Q: What does r²SCAN+rVV10 give for the (0001) surface of LiTh4Sb2Te3 (P63/mmc)?
A: The E_surf is 0.33 J/m².

Q: What does r2SCAN meta-GGA give for the Pt3Ga7 (211) surface (Im-3m)?
A: The E_surf is 1.06 J/m².

Q: What does r2SCAN meta-GGA give for the Ta3Be2 (100) surface (P4/mbm)?
A: The E_surf is 3.10 J/m².

Task: estimate the r2SCAN meta-GGA result for the RaAl2Ge2 (110) surface (P4/nmm).
Answer: E_surf 0.65 J/m²